{"compound": "gaseous SbMe2(OiPr)", "system": "name: isopropoxodimethylantimony", "method": "ωB97X-D3(BJ)", "Sb-C distance (center to ligand) [Å]": 2.135, "Sb-O distance [Å]": 1.971, "C-Sb-C angle [degrees]": 94, "smallest C-Sb-O angle [degrees]": 92, "largest C-Sb-O angle [degrees]": 96}